Crystal, Space group, System, Method, Remark, E_form [eV]
CsCl-type CsH, Pm-3m, "neutral Cs vacancy, 32-atom cell, Cs-rich", MACE-MPA-0 (machine-learned potential), -, 0.49
LiHgP, R3m, "neutral Hg vacancy, under +3% of biaxial strain in the (111) plane, 24-atom cell, from the pure elements", PBE+D3(BJ), doubtful, 2.14
trigonal ZrSeTe, P3m1, "neutral V_{Se}, 27-atom host supercell, chemical potentials taken from the elemental phases", PBE+D3(BJ), -, 3.46
rhombohedral PbCdTe2, R-3m, "neutral Te_{Cd}, 28-atom host supercell, chemical potentials taken from the elemental phases", LDA, -, 1.26
rhombohedral SnSi3C2Ge2, R3m, "neutral O_{i}, 32-atom host supercell, chemical potentials taken from the elemental phases", PBEsol, -, -3.06
rhombohedral Ca2NBr, R-3m, "neutral Br_{i}, 28-atom supercell, +2.25% in-plane biaxial strain, (0001)-oriented in the ordered crystal's frame, pure-element reservoirs", PBE+D4, doubtful: it includes the strain energy of another functional's geometry, 2.43
MnFeCoSi, F-43m, "neutral Co-on-Si antisite, 32-atom cell, from the pure elements", PBEsol, doubtful: it includes the strain energy of another functional's geometry, 2.01
rhombohedral KBe2BO3F2, R32, "neutral V_{F}, 36-atom host supercell, chemical potentials taken from the elemental phases", r2SCAN+rVV10, doubtful: it includes the strain energy of another functional's geometry, 7.06